Q: What does r2SCAN+rVV10 give for a Cl atom (in ClF; bonded to F, and to Pt of the surface) of reacted ClF3 (split into ClF (on Pt) and 2 × F (on Pt)) on clean Pt(111) (surface concentration Γ = 0.94 nm⁻²) (remark: other products may be lower)?
A: The bond length Cl-F is 1.69 Å, the bond length Cl-Pt (to the surface) is 2.33 Å and the height above the adsorbate-free surface's top heavy atom is 2.4 Å.